{"formula": "HfS₄Zr", "sg": "P2₁/m", "case": "isolated sheet, 1 layer", "xc": "HSE06@PBE", "conduction band minimum below the vacuum level [eV]": 4.8}
{"formula": "CdS₃Zn₂", "sg": "P3m1", "case": "neutral point defect V(S) (next to 3 Cd and 1 Zn), 24-atom cell", "xc": "r²SCAN", "average outward movement of the atoms coordinating the defect site [Å]": -0.258, "largest host-atom relaxation distance [Å]": 0.490}